Computed values

| compound | space group | case | method | result |
|---|---|---|---|---|
| Zr3TlN | Pm-3m | - | r²SCAN | net magnetic moment μ 0.00 μ_B/atom |
| Y5AuTe4 | I4/m | temperature: 300, mass of: Au, mass: 127.6 | Boltzmann equation in r2SCAN+rVV10, with Au's mass set to 127.6 | mean fractional linewidth ⟨Γ/ω⟩ at room temperature from the phonon BTE (r2SCAN, one element assigned a different mass) 0.83 %; relative coherence contribution to the lattice thermal conductivity at room temperature (BTE, r2SCAN, one element's mass changed) 2.25 %; four-phonon contribution to the total scattering rate of heat-carrying phonons at room temperature with one element's mass modified (BTE, r2SCAN) 11.2 %; phonon mean free path at 50% cumulative lattice thermal conductivity at room temperature (BTE, r2SCAN, one element's mass changed) 29.1 nm |
| MgAl2GeN4 | I-42m, no. 121 | - | Boltzmann equation in r2SCAN | proportion of κ_L due to wave-like phonon tunnelling at room temperature (Boltzmann equation, r2SCAN) 0.00 %; κ_ph anisotropy ratio (max/min, 300 K, r2SCAN-BTE) 1.04; lowest principal lattice thermal conductivity at room temperature from the phonon Boltzmann equation with r2SCAN force constants 89.98 W/m-K; r2SCAN average phonon linewidth-to-frequency ratio at room temperature 0.3 %; lattice thermal conductivity (κ_xx + κ_yy + κ_zz)/3 at room temperature (r2SCAN, BTE) 92.38 W/m-K |
| Ti4Mn3Rh | Pmmm, no. 47 | - | r²SCAN | plasma frequency anisotropy ω_p,mid/ω_p,max along the principal axes 0.94; flat-surface solar absorptance 42 %; luminous transmittance in daylight (10 nm film) 21 %; plasmonic figure of merit −ε′/ε″ at 633 nm 0.00; reflectance at 633 nm 53 %; reflectance difference between polarizations at 633 nm 2 points |